With rev-vdW-DF2, we obtain for the reaction CH3CH2I* → C2H5* + I* on Mo(110) precovered with 10.7 CO per nm² (1.12 nm² cell) a C-I distance in the transition state (breaking bond) of 2.88 Å, a magnitude of the transition state's imaginary frequency (rigid slab) of 84 cm-1, a net Bader charge on the adsorbate in the transition state of 0.14 e and a zero-point correction to the forward barrier of -0.07 eV.